Computed values

HISS gives the (110) surface plane of CuBO2 in I-42d (15.2 Å film) an ionization energy of 6.42 eV.

r²SCAN gives the (100) surface plane of Cd4HgO5 in C2/m (9.6 Å film) a mean distance to the nearest neighbour of 2.177 Å, a distance between the film's outermost nuclei of 8.456 Å and a shortest distance between two atoms of 2.075 Å.

HSE predicts that the (110) surface plane of RuNiCuAl2 in I4mm (4.2 Å film) has a density of states within about 0.2 eV of the Fermi level of 0.361 states/eV per atom.

MACE-MPA-0 (machine-learned potential) predicts that TiVNi2Si2Ge2 in Fmmm (remark: doubtful: it relaxed to a cell whose proportions differ from the given one's by over 8%) has a formation energy of -0.34 eV/atom.